{"formula": "hydrogen interstitial (H_i) in the vicinity of the Si(001)–SiO2 interface (structural model 2)", "case": "0.1 Å into the Si from interface 2, bonded to 2 Si at charge +1, bonded to 1 Si at charge -1", "xc": "TASK", "remark": "one site in one model; shallow levels aren't counted", "preferred charge state for a Fermi level at the Si valence-band edge [e]": 1, "stable charge q with the Fermi energy at the bottom of the Si conduction band [e]": 0.00}
{"formula": "one Pb atom on free-standing graphene with a Stone-Wales defect", "xc": "rev-vdW-DF2 on r²SCAN+rVV10 geometries", "remark": "not checked against measurements", "out-of-plane migration barrier through the layer from the landing site [eV]": 8.38}
{"formula": "TaN", "sg": "No. 187", "case": "neutral N-site vacancy", "xc": "r2SCAN", "remark": "not checked against measurements; may not be converged with the cell's size", "defect formation energy with N2 as the reference [eV]": 5.17}
{"formula": "NiCp2 adsorbed on amorphous HfO2 with 6.7 OH per nm²", "case": "coverage 0.84 per nm², intact", "xc": "rev-vdW-DF2//r²SCAN+rVV10", "remark": "not checked against measurements; one small patch, and a learned potential made the glass", "E_ads (negative for stable adsorption) [eV]": -0.88}
{"formula": "intermediate in the aqueous oxidation of the Si-H bond of Si(BH3⁻)(SiH3)(OH)-H (a cluster model of silicon with boron) by HO2⁻", "case": "3 further explicit waters, etchant at 1 mol/L, multistep oxidation; at this point: adduct", "xc": "B3LYP-D4/C-PCM", "remark": "continuum solvation is poor at so high a charge", "Si–H distance to the leaving group [Å]": 1.500}
{"formula": "bare TiN(100)", "case": "ordered monolayer of the phosphonic acid C10H6F17O3P (R-PO(OH)2 → RPO3H* + ½ H2, R = 1H,1H,2H,2H-perfluorodecyl), 3.74 molecules per nm², 2 per cell", "xc": "rev-vdW-DF2", "remark": "this kind of calculation missed its lab check; such tilts were far too large", "average angle between the molecular tails and the surface normal [deg]": 4}
{"formula": "conversion of adsorbed MoF6 and adsorbed boron into adsorbed MoF5 and adsorbed BF on Mo(321)", "xc": "harmonic transition-state theory on optB88-vdW//rev-vdW-DF2", "remark": "the same calculation in rev-vdW-DF2 missed its lab check on barriers; only an estimate, as no saddle converged; a reactant or product has no intact minimum", "log10 of the reverse rate constant in s⁻¹ at 300 °C, per site at unit coverages": -13.7}
{"formula": "perovskite-structured BaSnO3", "case": "(110) film at 0% biaxial strain, space group C2/m", "xc": "LDA", "remark": "not checked against measurements; its symmetry isn't settled", "strain energy relative to the unstrained cell [meV per formula unit]": 0.0, "average in-plane stress (tensile positive) [GPa]": 0.0}
{"formula": "dissociative electron ionisation of an isolated Si(CF3)F molecule into SiF⁺, neutral CF3 and 2 outgoing electrons", "xc": "B2GP-PLYP-D3(BJ)//ωB97X-D3(BJ)", "remark": "not checked against measurements", "thermochemical threshold Eth(0 K) [eV]": 10.25}
{"formula": "gaseous BO⁺", "case": "singlet, cation of: boron monoxide", "xc": "ωB97M-V//ωB97X-D3(BJ)", "electronic energy difference (triplet minus singlet) [eV]": 0.44}
{"formula": "interfacial B in the Cu(111)/bcc-Ta(110) coincidence-lattice supercell", "case": "one solute atom per 0.78 nm², matched at 14:10 surface cells, rotated by 10.2°, Ta strained by 3.1% and -2.7%", "xc": "r2SCAN", "remark": "not checked against measurements; an idealized interface, with no sites tried inside the Ta; the conductor would break within itself first", "free-surface segregation energy from an interstitial site in bulk Cu (negative if bound) (solute on the Ta fracture surface) [eV]": -1.90}
{"formula": "formation of one gas-phase Zn2Cl4 molecule from 2 formula units of solid ZnCl2", "case": "framework structure, space group P21/c, 12 formula units per primitive cell", "xc": "r²SCAN+rVV10//rev-vdW-DF2", "remark": "the same calculation in rev-vdW-DF2 missed its lab check on differences between like compounds", "static-lattice sublimation energy [kJ/mol]": 216.3, "ΔH_subl at T = 298 K [kJ/mol]": 211.4}